Simulation summary

amorphous In-Ga mixed oxide with a molar In-to-Ga ratio of 1:1, O atom (neighbours Ga at 1.89 Å (which has 4 O), In at 2.14 Å (6 O), Ga at 2.18 Å (5 O), In at 2.37 Å (6 O); 2.63 Å from the defect) at interstitial H (charge -1; as H on metal; nearest metals Ga at 1.8 Å, In at 2.0 Å, In at 2.7 Å, In at 3.1 Å and In at 3.4 Å) by LAK on r²SCAN geometries (remark: such values missed their lab check; a learned potential made the glass; usually not the lowest form at this charge; includes a lasting rearrangement of the glass) → quadrupole coupling C_Q of ¹⁷O 1.69 MHz, field-gradient asymmetry η 0.63
bare Mo(110), C atom (bonded to H and 2 C, and to 2 Mo of the surface; one of 2 alike) of intact adsorbed pyrrole, coverage 0.89 per nm² by r²SCAN on r²SCAN+rVV10 geometries → Bader charge of C (ground state) -0.33 e, Bader charge of C (with the core hole, counting its charge) -1.20 e, adsorbate's gain of Bader electrons with the core hole (which overstates the charge transfer) 0.82